{"compound": "SnSi5C6", "space_group": "P3m1", "method": "GLLB-SC", "computed E_g^dir [eV]": 3.214}
{"compound": "monoclinic HfSi₃O₈", "space_group": "C2", "method": "HSE06@PBE", "computed E_g^dir [eV]": 6.896}